DFT results

CsLi2Cl2I [P21/m] / evGW@r²SCAN / calculated min. direct gap 8.077 eV
BaCaPtO3 [C2/m], on the lattice of BaSrPtO3 / DD-PBE0+SOC / calculated energy band gap 2.22 eV
CdSeTeZn [R3m, #160], +1.6% biaxial strain in the (10-10) plane / HSE06 / calculated min. direct gap 1.442 eV
Ga2Hf3InRu6 [Immm, #71] / HSE06 / formation energy per atom -0.71 eV/atom
AsIn5Sb4 [R3m, #160] / PBEsol (remark: without LO-TO splitting) / highest-frequency Γ mode without LO–TO splitting 203 1/cm
GeIn2K2O12Si3 [P1, #1] / PBEsol / V/N 12.6 Å^3/atom
Ti4C3 [R3m] / PBEsol / D_calc 4.778 g cm⁻³ / average nearest-neighbor distance ⟨d_NN⟩ 2.082 Å / a-axis length 3.061 Å / lattice parameter c 29.22 Å / Ti-site bond distance averaged over the first neighbor shell 2.131 Å
Mg3Pt4Sb4Y [P-43m, #215] / HSE06 (remark: doubtful) / DOS near E_F (about ±0.4 eV) 0.323 states/eV per atom